Computed values

When CuMgPd2 in P4/mmm is calculated with HSE06, the enthalpy of formation is -0.6 eV per atom.

When Ti2W in I4/mmm is calculated with r²SCAN, the electronic density of states near the Fermi level (within about 0.2 eV) is 1.592 states/eV per atom and the average band velocity magnitude at EF is 2.804 10⁵ m/s.